Calculated properties

Within r2SCAN+rVV10, SiHCl₃ on fluorinated β-Ga₂O₃(010) (2.9 terminal F and 8.7 bridging F per nm²) (molecular adsorption, coverage 0.73 nm⁻²) (remark: the surface is metastable, as it has a lower form; at best metastable, as a reacted form is lower in r2SCAN+rVV10) is found to have a shortest Cl_ads–Ga_surf bond distance of 2.42 Å, a shortest Si_ads–F_surf bond distance of 1.77 Å, a largest change in silicon-chlorine bond length on adsorption of 0.174 Å and a largest change in silicon-hydrogen bond length on adsorption of 0.005 Å.
Within DFT-PBEsol, a single Pd adatom on Si(111), with one CH3 on each top Si atom (no chemical reaction with the support) (remark: the same calculation in r2SCAN+rVV10 missed its lab check; may include a change of the surface itself; an atom lies within the surface; a lower structure may have been missed) is found to have an energy required to remove the adatom from the surface to vacuum as a free atom of 3.95 eV.
Within binary-encounter-Bethe (BEB) theory on Hartree-Fock orbitals with an ωB97M-V threshold, gaseous MgCl (name: magnesium monochloride) (remark: not checked against measurements) is found to have a k_ion (Maxwellian electrons, k_BT = 2 eV) of 6.8e-16 m³/s, a k_ion (Maxwellian electrons, k_BT = 3 eV) of 3.7e-15 m³/s, a k_ion (Maxwellian electrons, k_BT = 5 eV) of 1.7e-14 m³/s and a k_ion (Maxwellian electrons, k_BT = 10 eV) of 6.7e-14 m³/s.
Br in place of one Ru atom 2.1 Å below the Ru(0001) surface was studied in RPBE on rescaled rev-vdW-DF2 geometries (remark: the same calculation in rev-vdW-DF2 missed its lab check on pure metals), where its energy to replace one ruthenium atom with bromine, referred to gaseous HBr less half a molecule of H₂ and to solid ruthenium equals 4.95 eV and its E_seg (vs. equivalent site 4.2 Å deep, negative when this site is preferred) equals 0.21 eV.
the gas-phase dissociative ionization e⁻ + Ru(allyl)Br(CO) → Ru(allyl)(CO) + Br⁺ + 2 e⁻ was studied in B2GP-PLYP-D3(BJ)//ωB97X-D3(BJ) (remark: not checked against measurements), where its thermochemical threshold at 0 K equals 15.32 eV.
Within r2SCAN+rVV10, one Ar atom in SiO₂ (amorphous) (energetically preferred site in one glass model, centered 3.56 Å from the nearest atom of the unperturbed network, closest approach Ar–O at 3.56 Å, guest at rest) (remark: a learned potential made the glass) is found to have a maximum guest harmonic frequency in the frozen-host approximation of 30 cm⁻¹.
CoCp(CO)2 adsorbed on Si-terminated CoSi2(111) precovered with 16.1 Si per nm² (slab cell with a surface area of 1.49 nm²) was studied in rev-vdW-DF2, where its smallest bond length between Co of the adsorbate and Si of the surface equals 2.33 Å, its smallest bond length between C of the adsorbate and Si of the surface equals 2.08 Å, its longest Co-C bond length in the adsorbate equals 2.15 Å, its longest carbon-carbon bond length in the adsorbate equals 1.43 Å and its longest C-O bond length in the adsorbate equals 1.19 Å.
the gas-phase DI channel e⁻ + HfCl(OH)₃ → 2e⁻ + Hf(OH)₃⁺ + Cl was studied in PBE0-D3(BJ)//ωB97X-D3(BJ) (remark: not checked against measurements), where its thermochemical threshold at 0 K equals 11.72 eV.
An As atom occupying an Al lattice site in rhombohedral LAO was studied in r2SCAN with HSE06 band edges (remark: such peaks were too low in GaN), where its PL peak position for radiative hole capture by the 0 charge state equals 2.08 eV.
the bond scission of adsorbed MoOCl₃ that gives MoOCl₂* and Cl* on molybdenum (111) was studied in harmonic transition-state theory on rev-vdW-DF2 (remark: this method missed its lab check on barriers; it probably has a faster way to split; no saddle, as the path falls straight to the products; a reactant or product has no intact minimum; further bonds break past the saddle), where its base-10 logarithm of the per-site reverse rate constant in s⁻¹ at 300 °C and unit coverages equals 4.0.
the coherent Zn/TaC(100) film-substrate system, with Zn strained to the bare substrate (3 ML coverage) was studied in r2SCAN+rVV10, where its electronic work function (EWF) equals 4.06 eV, its nearest-neighbor distance from the first layer to substrate C equals 2.04 Å, its mean Bader charge per first-layer atom equals 0.17 e and its surface-layer spin moment per atom, magnitude, from Hirshfeld analysis equals 0.00 μ_B.
PdSi(010) (MnP structure) roughened with 0.5 ML of native adatoms randomly placed on lattice sites (arithmetic mean, n = 2 samples, simulation cell 137 Å² in area) was studied in PBEsol + Boltzmann transport (remark: the same calculation in r2SCAN missed its lab check on pure metals), where its diffusivity of surface scattering, 1 - p (0 if perfectly specular) equals 0.912, its one surface's contribution to (ρ − ρ_0)d in a thick film, averaged over all current directions equals 21.34 μΩ cm nm, its thickness-normalized surface resistivity contribution, Δρ·t per surface, thick film, [100] current direction equals 16.07 μΩ cm nm and its thickness-normalized surface resistivity contribution, Δρ·t per surface, thick film, [001] current direction equals 26.63 μΩ cm nm.
An In atom (bonded to 5 O at 2.10 to 2.28 Å) in amorphous oxide with a metal composition of In:Ga:Zn = 2:1:2 (pristine, quenched model 2) was studied in DFT-r2SCAN (remark: such values missed their lab check, which had only other elements; a learned potential made the glass), where its indium-115 quadrupolar coupling C_Q equals -175 MHz and its EFG asymmetry parameter η equals 0.74.
fcc Rh Σ27 (1 4̄ 1)/(1̄1 4̄ 5) asymmetric grain boundary (θ = 35.4°) with interstitial O (site ranked 104 of 146 by stability with a machine-learned interatomic potential (1 = most stable), 1.09 solute atoms/nm²) was studied in DFT-PBEsol (remark: not checked against measurements), where its segregation energy relative to the most stable bulk Rh site (negative = bound) equals -0.67 eV.
Within DFT-HSE06, V_O + F near the interface of a-Al₂O₃ on a-InGaZn₄O₇ (5.2 Å from interface 1 on the amorphous Al₂O₃ side) (remark: one site in one model; a nearby site is lower; a lower state of another sort isn't counted; includes a wider rearrangement of the stack; a lower structure may be missing; not checked against measurements) is found to have a binding energy of F relative to interstitial F at 3.7 Å into the amorphous Al₂O₃, positive for bound, E_F at the a-InGaZn₄O₇ VBM of 0.85 eV, an E_b(F) referenced to F interstitial 3.7 Å inside a-Al₂O₃, bound > 0, E_F = midgap of a-InGaZn₄O₇ of 1.42 eV and a binding energy relative to interstitial F 3.7 Å into amorphous Al₂O₃, bound positive, Fermi level at the amorphous InGaZn₄O₇ conduction band edge of 1.42 eV.
Within HSE06 on r2SCAN geometries, an O atom (neighbours Zn at 1.90 Å (which has 3 O), Zn at 2.01 Å (4 O), Zn at 2.05 Å (4 O), In at 2.26 Å (5 O); 2.4 Å from the defect) at an O vacancy (charge +1; the missing O was bonded to 1 In, 1 Ga and 2 Zn; nearest metals Zn at 1.8 Å, Zn at 2.1 Å, In at 2.1 Å, Ga at 2.4 Å and Zn at 3.5 Å) in amorphous oxide with a metal composition of In:Ga:Zn = 1:1:2 (remark: a learned potential made the glass; it may ionize in a larger cell; this form is never the stable one in HSE06) is found to have a site-projected s spin magnetisation (PAW sphere) of 0.009 electrons and a l = 1 projected spin population in the atom's PAW augmentation sphere of 0.067 electrons.
Within PBEsol + Boltzmann transport with a constant mean free path, cubic Cu₃AsS₄ [P4̄3m] (r2SCAN lattice parameters and atomic positions) (remark: the same calculation in r2SCAN missed its lab check; the mean Hall coefficient's sign depends on the scattering that is assumed) is found to have an ordinary low-field Hall coefficient R_H at 295 K (negative for electrons) of 7.60 ×10⁻¹⁰ m³/C.
Within r2SCAN+rVV10, a 6-atom Pt cluster on graphene (lowest heaped or upright form) is found to have a shortest Pt-Pt distance in the cluster of 2.41 Å, a shortest distance to a surface C atom of 2.19 Å, a cluster charge by Bader (QTAIM) partitioning of 0.09 e, a cluster net spin magnetic moment from Hirshfeld analysis of 1.9 μ_B and an adhesion energy from a single-point free-cluster reference at the supported geometry (positive if bound) of 2.88 eV.
Within HSE06 on r2SCAN geometries, a Zn atom (bonded to 4 O; 3.35 Å from the defect) at interstitial H (charge -1; as a hydroxyl; nearest metals Zn at 2.4 Å, Ga at 2.6 Å, In at 2.6 Å, In at 2.7 Å and Ga at 2.9 Å) in a-InGaZnO₄ at a low density of 5.24 g/cm³ (remark: such values missed their lab check; a learned potential made the glass; metals trap two of the electrons, and in HSE06 such forms are almost never as stable as charge +1) is found to have a ⁶⁷Zn quadrupolar coupling constant C_Q of 51.2 MHz.
an O vacancy with 2 N in place of 2 O beside it near the interface of amorphous SiO2 on amorphous InGaZnO4 (0.8 Å into the amorphous InGaZnO4 from interface 1) was studied in TASK (remark: one site in one model; a metastable level in HSE06; includes a wider rearrangement of the stack; an unsure charge correction; the same calculation in HSE06 missed its lab check), where its trap energy E_T − E_V for the +4/+3 transition, with respect to the a-InGaZnO₄ valence band equals 2.36 eV, its trap energy E_T − E_V for the +3/+2 transition, with respect to the a-InGaZnO₄ valence band equals 1.22 eV and its trap energy E_T − E_V for the +2/+1 transition, with respect to the a-InGaZnO₄ valence band equals 0.05 eV.
Within r2SCAN+rVV10 on r2SCAN geometries, cleavage fracture on (100) planes in cubic titanium mononitride [Fm3̄m] (titanium and nitrogen in the top layer of each fracture surface, split between planes spaced 2.12 Å apart) (remark: not checked against measurements) is found to have a relaxed cleavage energy (sum over both faces, 1×1 cell) of 3.60 J m-2, a rigid decohesion energy (sum over both surfaces, no relaxation) of 4.22 J m-2 and a critical stress σ_c for rigid cleavage, estimated at the r²SCAN peak-stress opening of 33.8 GPa.
The reaction N-H* + ZnEt2 → N-ZnEt* + C2H6 (first ligand exchange) on β-Si3N4(0001) with 6.0 NH2 and 6.0 NH per nm² (1.50 nm² cell) was studied in r2SCAN+rVV10, where its Zn-N bond length of the newly formed bond in the product equals 1.82 Å.
Within DFT-HSE06, an Ag atom occupying a Ti lattice site in rutile (titania) (spin state with total moment 0 μB for defect charge -1 and 1 μB for defect charge -2, metastable form of the defect at charge -2) (remark: the spin is unsure; depends on the cell's size) is found to have a double acceptor level (-/2-) above E_v of 1.16 eV and a double acceptor level (-/2-) below E_c of 2.26 eV.
a pair of neutral F and Os atoms in vacuum (lowest state found, referenced to the free atoms) was studied in scalar-relativistic PBE0 (remark: not checked against measurements; lacks spin-orbit coupling, which matters here), where its interatomic potential at 0.8 Å equals 168.7 eV, its interatomic potential at 0.9 Å equals 98.20 eV, its interatomic potential at 1 Å equals 57.39 eV, its interatomic potential at 1.1 Å equals 32.56 eV, its interatomic potential at 1.2 Å equals 17.24 eV and its interatomic potential at 1.3 Å equals 7.983 eV.